Simulation summary

We ran ωB97X-D3(BJ) on gaseous Fe(CO)4(NCMe)⁻ (doublet, in loosely held pieces, anion of: (acetonitrile)tetracarbonyliron) and found that its Hirshfeld charge on the Fe atom is -0.15 e and its Hirshfeld spin population on the Fe atom is 0.82.

We ran r²SCAN+rVV10 on the reaction O-H* + Mo(NMe2)4 → O-Mo(NMe2)3* + HNMe2 (Mo(NMe2)4 = tetrakis(dimethylamido)molybdenum) on methylated amorphous SiO₂ with 2.8 Si-CH₃/nm² and 1.4 OH/nm² (model of SiOCH) (surface cell area 1.45 nm²) (remark: not checked against measurements; its electronic state is in doubt; one patch of a glass that a learned potential made; the slab may have a lower form) and found that its reaction energy (from the separated reactants to the adsorbed products) is -1.35 eV and its desorption energy of the gaseous product is 0.63 eV.

We ran DFT (r2SCAN) on NiSi in No. 62 (MnP prototype, b < a < c setting, pure shear stress on (010) along [001], other strains free to relax) and found that its strain energy (at 1.4% shear strain) is 0.9 meV/atom, its strain energy (at 3.5% shear strain) is 5.4 meV/atom, its strain energy (at 7% shear strain) is 21.3 meV/atom, its strain energy (at 8.8% shear strain) is 32.3 meV/atom, its strain energy (at 10.5% shear strain) is 44.2 meV/atom and its strain energy (at 11.2% shear strain) is 49.2 meV/atom.

We ran scalar-relativistic LDA on an isolated pair of neutral Sr and Xe atoms (lowest electronic state found, head-on collision, by centre-of-mass energy) (remark: not checked against measurements) and found that its distance of closest approach (at 1 eV) is 2.704 Å, its distance of closest approach (at 3 eV) is 2.366 Å, its distance of closest approach (at 10 eV) is 1.998 Å, its distance of closest approach (at 30 eV) is 1.658 Å, its distance of closest approach (at 100 eV) is 1.282 Å and its distance of closest approach (at 300 eV) is 0.970 Å.

We ran r²SCAN+rVV10 on the reaction Si-N + HBr → Si-Br + H-N of one molecule with one Si-N bond in hydrogenated amorphous SiCN with 39 atomic percent hydrogen (simulated as Si₃₆N₂₂C₂₈H₅₄) (at one 1.77 Å bond picked for a low transition state, with the attacked Si bonded to 1 H, 1 N and 2 C, and the leaving N to 1 H and 2 Si at angles of 114° and 121° to the bond, with the molecule beside it, before it reacts) (remark: the glass is a bond-switching model) and found that its Bader charge of the attacked Si is 2.83 e, its Bader charge of the leaving N is -1.95 e, its Bader charge of the molecule's Br is -0.14 e and its Bader charge of the transferred H is 0.15 e.

We ran DFT (r2SCAN) on a Zn atom (bonded to 4 O; 3.75 Å from the defect) at an O vacancy (charge 0; the missing O was bonded to 2 In, 1 Ga and 1 Zn; nearest metals Ga at 1.5 Å, In at 1.9 Å, Zn at 2.0 Å, In at 2.6 Å and Ga at 3.0 Å) in amorphous In-Ga-Zn oxide (In:Ga:Zn = 3:1:2) (remark: such values missed their lab check; a learned potential made the glass) and found that its quadrupole coupling C_Q of ⁶⁷Zn is -13.1 MHz and its field-gradient asymmetry η is 0.67.

When an MFM capacitor at V = 0 (film: Pca21 ZrO₂ (111), both electrodes: MoN (0001) with N termination) (single-domain slab with 6 cation planes, MoN in the NiAs structure strained to fit it, atomically abrupt interfaces, polarization measured from the cubic fluorite structure) is calculated with r²SCAN+rVV10 (remark: not checked against measurements; an electrode reconstructed; the film became distorted at an interface), the out-of-plane electric field in the film (negative if it opposes the polarization) is -2.1 MV/cm.

When H₂O adsorbed on the hydroxylated bixbyite Y₂O₃ (111) surface (3.1 bridging OH nm⁻²) (molecular adsorption, coverage 0.52 nm⁻²) is calculated with r²SCAN+rVV10 (remark: at best metastable, as a reacted form is lower in r2SCAN+rVV10; a bond of the surface opens), the net Bader charge on the adsorbate is -0.04 e and the vacuum level shift on adsorption is 0.05 eV.

We ran DFT (PBEsol) on Nb on Al's site in theta-CuAl2 in I4/mcm (remark: not checked against measurements) and found that its lowest principal value of the elastic dipole (positive if it expands the crystal) is -1.4 eV, its middle principal value of the elastic dipole (positive if it expands the crystal) is 0.4 eV and its highest principal value of the elastic dipole (positive if it expands the crystal) is 1.2 eV.

When HfCl4 adsorbed on a full inhibitor layer of butanal (bound by butanal → C4H7O* + ½ H2; 6.1 per nm²) on Co(0001) (clean surface) (cell footprint 1.47 nm², gas pressure set to 10 Pa) is calculated with transition-state theory on optB88-vdW//r²SCAN+rVV10 (remark: not checked against measurements; with estimated vibrations), the log10 of the equilibrium fractional coverage by the intact molecule, ignoring reactions (250 °C) is -9.0.

We ran rev-vdW-DF2//r²SCAN+rVV10 on the etch step *La + *OH + HBr(g) → *La-Br + H2O(g) (HBr turning OH into H2O) on hydroxylated hexagonal La2O3(0001), with 10.0 OH per nm² (1.20 nm² supercell) (remark: not checked against measurements; a higher saddle may lie on the way; a lower path may exist; the saddle covers only a later part of the step; the saddle covers only part of the step; the saddle may be that of another motion; the surface has many forms, and lower ones may exist; the surface is metastable, as it has a lower form) and found that its reverse barrier (from the adsorbed products) is 0.12 eV.

When an isolated Si⁰–I⁰ atom pair (lowest state found, E(AB) − E(A) − E(B)) is calculated with scalar-relativistic Hartree-Fock (remark: not checked against measurements), the interaction energy (1.2 Å apart) is 65.97 eV, the interaction energy (1.3 Å apart) is 45.97 eV, the interaction energy (1.4 Å apart) is 31.46 eV, the interaction energy (1.5 Å apart) is 20.94 eV, the interaction energy (1.6 Å apart) is 13.42 eV and the interaction energy (1.8 Å apart) is 4.469 eV.

When a vacancy of Ga next to a vacancy of O in InGaZnO4 in P2/m (Ga and Zn ordered in rows, charge 0, spin 1/2, on the O site with 2 Ga and 2 Zn at a mean 1.99 Å, about C1 symmetry, nucleus: In with 6 O at 2.10 to 2.26 Å, 4.75 Å from the atom with the most spin) is calculated with PBEsol on HSE06 geometries (remark: the isotropic part lacks core polarization), the isotropic ¹¹⁵In hyperfine coupling a is -24.1 MHz and the axial ¹¹⁵In hyperfine coupling b (A∥ = a + 2b) is 0.75 MHz.

When an N atom (bonded to H and 2 C, and to Al of the surface) of intact adsorbed pyrrole on bare RuAl(110) (coverage 1.00 per nm²) is calculated with RPBE ΔSCF on r²SCAN+rVV10 geometries (remark: not checked against measurements), the core-level N 1s binding-energy shift (relative to N bonded to H and 2 C in gaseous pyrrole, after adding the adsorbate-free surface's work function) is -1.87 eV.

When wurtzite ZnO alloyed with Na and Ga at 16.7% and 16.7% of the cation sites, respectively (fully relaxed, single Zn₃₂Na₈Ga₈O₄₈ SQS) is calculated with r²SCAN+rVV10, the effective coordination number of O is 3.6 and the mean bond length of O is 1.952 Å.

We ran rev-vdW-DF2 on adsorbed H₂S on bare Re(0001) (molecular adsorption, coverage 0.95 nm⁻²) (remark: at best metastable, as a reacted form is lower in r2SCAN+rVV10) and found that its shortest bond from adsorbate S to surface Re is 2.42 Å.

When a surface Ni atom (bonded to 6 Al and 3 Ni, and to 2 N of the adsorbate; 0.1 Å below the adsorbate-free surface's top heavy atom) beside intact adsorbed N2O on clean NiAl(110) (coverage = 1.08/nm2) is calculated with r²SCAN+rVV10 (remark: at best metastable, as a reacted form is lower), the shortest bond length Ni-Al is 2.35 Å, the longest bond length Ni-Al is 2.80 Å, the shortest bond length Ni-Ni is 2.73 Å, the longest bond length Ni-Ni is 2.83 Å, the shortest bond length Ni-N (to the adsorbate) is 2.06 Å and the longest bond length Ni-N (to the adsorbate) is 2.11 Å.

When the decomposition of chemisorbed or physisorbed CH₃C(CH)CH₂ to surface-bound CH₃C(CH)CH and H on Al/Sc-terminated Al₃Sc(111) is calculated with optB88-vdW//rev-vdW-DF2 (remark: not checked against measurements), the reaction energy (each species adsorbed separately) is -0.45 eV.

When a bilayer of GaSe-type Ga2SSe (Se-Ga-Ga-S from the bottom) on H-MoTe2 in AbA BaaB stacking (sites lettered from the bottom, anions in capitals, strained to a common lattice) is calculated with rev-vdW-DF2 with spin-orbit coupling (remark: not checked against measurements), the valence band maximum relative to the vacuum above (at K) is -5.296 eV, the share of the valence band maximum on layer 1 from the bottom is 100 %, the share of the valence band maximum on layer 2 from the bottom is 0.00 %, the conduction band minimum relative to the vacuum above (at K) is -4.447 eV, the share of the conduction band minimum on layer 1 from the bottom is 100 % and the share of the conduction band minimum on layer 2 from the bottom is 0.00 %.

When Ge on Hf's site in HfSiO4 in I41/amd (charge -1, spin 1/2, about C2v symmetry, nucleus: O with 1 Si at 1.63 Å, 1 Ge at 2.07 Å and 1 Hf at 2.23 Å, 2.07 Å from the atom with the most spin, mean of 2 alike) is calculated with PBEsol on HSE06 geometries (remark: this charge is never the stable one), the isotropic ¹⁷O hyperfine coupling a is -91.4 MHz, the axial ¹⁷O hyperfine coupling b (A∥ = a + 2b) is -12.4 MHz and the net spin on the atom (in its Voronoi cell) is 0.084 electrons.

We ran DD-r²SCAN on the B interstitial in c-Si (μ_tot(q = 0) = 1 μB, μ_tot(q = -1) = 0 μB) (remark: one charge is never the lowest (negative U); from an extrapolated curve; such barriers missed their lab check, and real ones can be far lower) and found that its classical capture barrier from the configuration-coordinate curves (hole capture at charge -1) is 0.37 eV.

We ran HSE06-D3(BJ)//r²SCAN+rVV10 on the etch reaction 1/2 In2O3(s) + 3 CH3SH(g) → In(SCH3)3(g) + 1.5 H2O(g) of bulk In2O3 in Ia-3 (remark: only r2SCAN+rVV10 has a lab check's verdict) and found that its overall reaction energy per atom removed is 0.48 eV.

When the reaction Ru(CH3)Cp(CO)2(g) + 2 H2(g) → Ru(s) + 3 C2H4(g) + 2 CO(g) is calculated with rev-vdW-DF2 (remark: this method missed its lab check, putting depositions too far uphill), the electronic reaction energy is 2.02 eV, the reaction free energy with each gas at 1 bar (200 °C) is 0.42 eV, the reaction free energy with each gas at 1 bar (300 °C) is 0.06 eV and the reaction free energy with each gas at 1 bar (400 °C) is -0.29 eV.

When an isolated pair of neutral Ir and Tl atoms (lowest electronic state found, head-on collision, by centre-of-mass energy) is calculated with scalar-relativistic LDA (remark: not checked against measurements; lacks spin-orbit coupling, which matters here), the distance of closest approach (at 1 eV) is 1.959 Å, the distance of closest approach (at 3 eV) is 1.894 Å, the distance of closest approach (at 10 eV) is 1.747 Å, the distance of closest approach (at 30 eV) is 1.542 Å and the distance of closest approach (at 100 eV) is 1.283 Å.

We ran r²SCAN+rVV10 on a 6-atom Cu cluster on Pt(111) (lowest form found, unreacted with the surface) (remark: this method missed its lab check; the program warned about an electronic state) and found that its binding energy per atom against isolated adatoms (positive if bound) is 0.25 eV, its energy to detach one atom as an isolated adatom is 0.37 eV, its energy per atom relative to the bulk metal is 0.15 eV, its binding energy per atom against free atoms (positive if bound) is 3.98 eV, its energy to split into adsorbed clusters of 4 and 2 atoms is 0.67 eV and its energy to split into adsorbed clusters of 3 and 3 atoms is 0.59 eV.

When an adlayer of Me-amd on Si-terminated IrSi(011) (axes b < a < c) (1.57 nm² cell, Me-amd: N,N'-dimethylacetamidinate) is calculated with RPBE//rev-vdW-DF2 (remark: not checked against measurements), the mean formation energy per adsorbate (0.6 per nm², against CH4(g), NH3(g) and H2(g)) is 4.25 eV, the mean formation energy per adsorbate (1.3 per nm², against CH4(g), NH3(g) and H2(g)) is 4.33 eV, the mean formation energy per adsorbate (1.9 per nm², against CH4(g), NH3(g) and H2(g)) is 4.49 eV, the mean formation energy per adsorbate (2.5 per nm², against CH4(g), NH3(g) and H2(g)) is 4.59 eV, the mean formation energy per adsorbate (3.2 per nm², against CH4(g), NH3(g) and H2(g)) is 5.13 eV and the mean formation energy per adsorbate (3.8 per nm², against CH4(g), NH3(g) and H2(g)) is 5.63 eV.

When a defect pair of P incorporated on the Si sublattice and P incorporated on the Si sublattice in β-Si₃N₄ (charge +1, spin 1/2, about C1 symmetry, nucleus: Si with 4 N at 1.72 to 1.75 Å, 5.99 Å from the atom with the most spin) is calculated with r²SCAN on HSE06 geometries (remark: this charge is never the stable one), the net spin on the atom (in its Voronoi cell) is 0.009 electrons.

We ran r²SCAN on HSE06 geometries on an O self-interstitial in sapphire (Al₂O₃) (q = +2, S = 1, approximate C1 symmetry) (remark: a lower, rearranged state exists; the ground state is unsure) and found that its net spin on all the Al atoms is -0.01 electrons and its net spin on all the O atoms is 2.00 electrons.

We ran HSE06 on r²SCAN geometries on an O atom (bonded to 2 In and 1 Ga at 1.85 to 2.26 Å) in amorphous indium gallium zinc oxide with an atomic ratio of In:Ga:Zn = 1:2:1 (non-defective cell, melt-quench realization 2) (remark: such values missed their lab check; a learned potential made the glass) and found that its quadrupole coupling C_Q of ¹⁷O is 3.76 MHz.

When an antipolar Pbca HfO₂ (001) slab in vacuum (6 cation layers) (orientation given for a 10.0 × 5.2 × 5.0 Å bulk cell, each surface carrying 5 adsorbed H₂O per 52 Å²) is calculated with LDA on r²SCAN+rVV10 geometries (remark: not checked against measurements; some molecules are loosely bound and turn easily; sensitive to the arrangement of H), the magnitude of the difference between its faces' vacuum levels is 0.01 eV.

We ran scalar-relativistic CCSD(T) on an isolated pair of neutral I and Pt atoms (lowest electronic state found, classical scattering by the repulsive part of the potential, by centre-of-mass energy) (remark: not checked against measurements; less sure, as one determinant describes the pair poorly) and found that its momentum-transfer cross section (at 3000 eV) is 1.26 Å².

We ran hybrid DFT (HSE06) on the N interstitial in monoclinic Ga₂O₃ (charge +1, spin 1, about Cs symmetry, nucleus: Ga with 4 O at 1.83 to 1.86 Å, 3.08 Å from the atom with the most spin) (remark: the isotropic part lacks core polarization) and found that its isotropic ⁶⁹Ga hyperfine coupling a is -4.51 MHz and its axial ⁶⁹Ga hyperfine coupling b (A∥ = a + 2b) is 0.34 MHz.